DFT results

At the the study of adsorption in HSE06+D4 (starting from r²SCAN+rVV10's structures) level, the (102) surface of Ag2ZnSnTe4 (I-42m) (slab: large) shows an energy of adsorption of CO from the D4-corrected HSE06 hybrid functional of -0.34 eV.

According to r²SCAN+rVV10, the (010) surface of La3Bi2Te (Immm) has a specific surface energy of 0.64 J m⁻².

At the DFT (r2SCAN) level, As2 Pd2 Pr1 (#139) shows an E$_{form}$ of -0.94 eV/atom.

At the hybrid DFT (HSE06) level, a neutral vacancy on the O sublattice in ilmenite ZnSnO$_3$ (O-rich) shows a ΔE$_f$ of 3.96 eV.